Formula	Symmetry	System	Functional	Remark	Result
IGZO	R3m	Rh_Zn center, μ_i = μ_i(pure element) for every species	r²SCAN with HSE06 band edges	not checked against measurements	defect formation energy at mid-gap 2.55 eV; stable charge state q at midgap E_F 1 e
boron nitride	F-43m	W_i center	r2SCAN	the spin is unsure; a lower state may be missing	number of unpaired spins in charge state +3 1; number of unpaired spins in charge state +2 0.0; number of unpaired spins in charge state +1 1; number of unpaired spins in charge state 0 0.0; number of unpaired spins in charge state -2 0.0; local magnetic moment on the W atom in charge state +3, within its PAW sphere 0.85 μ_B
beta-trisilicon tetranitride	P6_3/m	nearest-neighbor C_N–C_Si pair, 0 charge state, spin-1/2, at the N site with 3 Si neighbors at an average distance of 1.73 Å, near-Cs symmetry	HSE06	-	net unpaired spin on all carbon atoms combined 0.74 electrons; net unpaired spin on all nitrogen atoms combined 0.21 electrons; net unpaired spin on all silicon atoms combined 0.04 electrons
amorphous organosilica (SiCOH) with a quarter of its siloxane linkages replaced by Si-CH2-Si (represented by Si32C16O48H32)	-	one Ne atom, bottleneck of one cell, ring = 7 Si + 7 O, d(bottleneck center–nearest atom) = 2.46 Å in the unperturbed host, guest–host d_min = 2.57 Å for Ne···O	r²SCAN+rVV10	not checked against measurements; the glass is a bond-switching model	energy barrier for permeation from the gas phase to the highest saddle point on the most favourable path through the glass 0.07 eV; diffusion activation energy E_D (maximum along the most favourable pathway through the glass, measured from the most stable site) 0.21 eV; change in the permeation barrier due to zero-point motion 0.02 eV
monoclinic HfO2	P21/c	C on O's site next to Si on Hf's site, charge +1, spin 1/2, on the O site with 4 Hf at a mean 2.20 Å, about C1 symmetry, nucleus: C with 1 O at 1.44 Å, 1 Si at 1.85 Å and 2 Hf at 2.37 to 2.75 Å, part of the defect and with the most spin	DD-PBE0 on HSE06 geometries	this charge is never the stable one	¹³C Fermi contact term a 99.1 MHz; axial component b of the carbon-13 hyperfine tensor (A∥ = a + 2b) 68.7 MHz; integrated spin magnetization in the atom's Voronoi volume 0.730 electrons
beta-gallium sesquioxide	-	C_O center, charge +4, on the O site with 3 Ga at 1.84 to 1.94 Å, atom: Ga with 4 O at 1.84 to 2.36 Å and 1 Ga at 2.55 Å, 1.1 Å from the defect	HSE06 ΔSCF on r²SCAN geometries	such values missed their lab check, which had only other elements	Ga 2p core-level shift relative to the same site in the perfect crystal 1.79 eV; Ga 2p BE shift referenced to the mean over Ga sites in the pristine host 1.83 eV
hydroxyl-terminated α-Al2O3(0001) (15.3 μ-OH/nm²)	-	band of the bend of OH bonded to two Al (2 modes per cell) at the reacting site after the step O-H* + SiH2Cl2 → O-SiH2Cl* + HCl, simulation cell of 1.4 nm²	PBEsol	not checked against measurements; the product may have lower forms; less sure, as it couples to atoms that were held; rough, from few k-points	I_IR per cell (in-plane, x + y) 390 km/mol
layered hexagonal (held flat) AlN with Zn on 8.33% of the cation sites and Si on 8.33% of the cation sites	-	stress-free, one quasi-random Al40Zn4Si4N48 cell	r²SCAN+rVV10	the same calculation in HSE06 missed its lab check	calculated band-gap energy (counting any defect levels) 3.64 eV